Simulation summary

According to TASK, interstitial H near the interface of HfO2/SiO2 on Si(001) (model 2) (0.6 Å into the Si from interface 4, the lower (001) face of Si against SiO2, bonded to 1 O at charge +1, bonded to 1 Hf + 1 Si at charge -1) (remark: one site in one model; one charge is only metastable; its depth differs with its charge; the same calculation in HSE06 missed its lab check) has an ε(+1/0) − E_VBM, Si of 1.43 eV and an ε(0/-1) − E_VBM, Si of -0.27 eV. At the LAK on r2SCAN geometries level, a Ga atom (bonded to 5 O; 3.89 Å from the defect) at an O vacancy holding one H (charge +1; as H on metal; the missing O was bonded to 3 Ga; nearest metals Ga at 1.9 Å, Ga at 2.2 Å, Ga at 2.5 Å, Ga at 3.4 Å and Ga at 3.4 Å) in amorphous In-Ga oxide (In:Ga = 1:5) (remark: such values missed their lab check; a learned potential made the glass; includes a lasting rearrangement of the glass) shows a quadrupole interaction constant C_Q of the ⁷¹Ga nucleus of 20.9 MHz. According to binary-encounter-Bethe (BEB) theory on Hartree-Fock orbitals with an ωB97M-V threshold, gaseous NbCl4(NHtBu) (name: (tert-butylamido)tetrachloroniobium) (remark: not checked against measurements) has a kiz (Maxwellian, Te = 2 eV) of 3.8e-16 m³/s, a kiz (Maxwellian, Te = 3 eV) of 3.9e-15 m³/s, a kiz (Maxwellian, Te = 5 eV) of 3e-14 m³/s and a kiz (Maxwellian, Te = 10 eV) of 1.8e-13 m³/s. According to r2SCAN, an interstitial Mn atom (Mn(i)) in cubic zinc monoselenide has a d_min(Mn–Se), q = +2 of 2.49 angstrom and a d_min(Mn–Zn), q = +1 of 2.42 angstrom. At the RPBE on rescaled r2SCAN geometries level, a free-standing 1.39 nm thick (111) film of TiAl in P4/mmm (indices of the four-atom cell, 6 atomic layers, 300 K, current along [1-10]) (remark: not checked against measurements; a lower magnetic state may have been missed) shows a width-normalised Sharvin conductance GSh/W of 8.66 G₀/nm, a conductance per unit cross-section in the ballistic limit of 0.479 ×10¹⁵ S/m², a bulk-normalized ballistic conductance per area of 0.568, a conductivity normalised by its bulk value at the same constant τ of 0.416 and a majority-spin fraction of the ballistic conductance of 46 %. At the DD-PBE0 on HSE06 geometries level, Y on Hf's site in HfSiO4 in I41/amd (charge 0, spin 1/2, about C1 symmetry) (remark: the defect's images may have set the spin's place) shows a sum of Hf atomic spin populations of -0.02 electrons, a sum of O atomic spin populations of 1.03 electrons, a sum of Si atomic spin populations of -0.01 electrons and a sum of Y atomic spin populations of 0.00 electrons. According to HSE06, O interstitial in amorphous In-Ga-Zn-O (In:Ga:Zn = 1:3:2) (at a site where it rests at charge 0 as a peroxide ion, with O bonded to Ga at 1.94 Å, Ga at 2.12 Å, and O bonded to Zn at 2.02 Å, Ga at 2.16 Å, Zn at 2.19 Å, Fermi level at the conduction band minimum, against ½O2) (remark: a learned potential made the glass; not checked against measurements, and a related check on crystals missed; a single hole may be bound too weakly; one site in one model; a lower form of another sort isn't counted) has a charged-state formation energy (q = -1) of -0.48 eV. According to collision-limit rate theory on PBE0-D3(BJ)//ωB97X-D3(BJ), the gas-phase formation of MoH2(O)2 and BH2Cl from MoH(O)2Cl and BH3 via ligand exchange (remark: not checked against measurements; no saddle was found, and the real rate may be far lower; the pair may be trapped as a complex) has a log10 of an upper limit on the rate constant (cm³ molecule⁻¹ s⁻¹) at 100 °C in the high-pressure limit of -16.1, a log10 of an upper limit on the rate constant (cm³ molecule⁻¹ s⁻¹) at 200 °C in the high-pressure limit of -14.6, a log10 of an upper limit on the rate constant (cm³ molecule⁻¹ s⁻¹) at 300 °C in the high-pressure limit of -13.6 and a log10 of an upper limit on the rate constant (cm³ molecule⁻¹ s⁻¹) at 400 °C in the high-pressure limit of -12.9.